Calculated properties

compound & symmetry & case & functional & remark & result \\
\hline
Nb$_{2}$PdPt & P4/mmm, No. 123 & - & PET-OMat-S (machine-learned potential) & - & lowest optical phonon at the zone centre (negative if imaginary) 98.66 cm⁻¹ \\
VPd2Zn & P4/mmm & on the lattice of VNi2Zn & WC & - & density of states within about 0.2 eV of the Fermi level 0.439 states/eV per atom; mean Fermi velocity 5.105 10⁵ m/s \\
S$_{6}$TiVZr & Cm, No. 8 & with the lattice vectors of ZrTiSnS$_{6}$ & rVV10 & - & largest spin moment on one atom 1.030 μB \\
TiRhCu2 & I4/mmm & - & r²SCAN+rVV10 & - & energy of formation -0.42 eV per atom \\
Ca2Os2Ge2C & C2/m & +2.4% shear strain between [010] and [001] & LDA & - & theoretical band gap 0.00 eV \\
KOsF$_{6}$ (potassium hexafluoroosmate(V)) & R$\bar{3}$m, No. 166 & - & vdW-DF-C09 & without LO-TO splitting & top optical phonon 667 cm⁻¹ \\
AcLaNa$_{2}$Se$_{4}$ & P2/m, No. 10 & - & GGA-PBEsol & without LO-TO splitting & top optical phonon 174 cm⁻¹ \\
Ba2AgO3 & Immm & - & r²SCAN & - & lattice constant a 3.748 Å; lattice constant b 4.305 Å; lattice constant c 13.52 Å; density 6.555 g/cm³; mean distance to the nearest neighbour 2.303 Å \\
MgO$_{3}$V & Cmcm, No. 63 & under uniaxial strain of -3% in the [001] direction & HISS & - & largest spin moment on one atom 0.781 μB; energy relative to the unstrained cell 9.072 meV/atom; uniaxial stress, positive in tension -7.084 GPa \\
Al$_{3}$GaO$_{4}$ & P1, No. 1 & under uniaxial strain of -1.2% in the [001] direction & r²SCAN & - & volume 14.7 Å³ per atom \\
Mg4ZnSe5 & I4/m & - & HSE & - & energy of formation -1.23 eV per atom \\
Mn2FeAl3 & P4/mmm & +4.5% shear strain between [001] and [110] & PBEsol+DMFT & - & largest lasting moment of a d shell in the paramagnet 2.140 μB; largest instantaneous moment of a d shell 2.672 μB \\
CuAgSiSe3 & P21 & - & r²SCAN+D4 & - & hole mass (harmonic mean over directions) 0.807 m_e; energy of mixing from Cu2SiSe3 and Ag2SiSe3 in the Cmc21 structure 3.024 meV/atom \\
BiCdI$_{6}$Rb & P312, No. 149 & external pressure of 1.5 GPa & r²SCAN & - & change in volume -10.51 % \\
AgBaPdSr & Amm2, No. 38 & - & HSE & - & density of states within about 0.2 eV of the Fermi level 0.451 states/eV per atom; mean Fermi velocity 5.529 10⁵ m/s; shear modulus (Hill average) 14.16 GPa; Young's modulus (Hill average) 36.31 GPa; Poisson's ratio (Hill average) 0.283; longitudinal speed of sound in a polycrystal 2.872 km/s \\
HfVW$_{2}$ & F$\bar{4}$3m, No. 216 & - & HSE & - & theoretical band gap 0.00 eV \\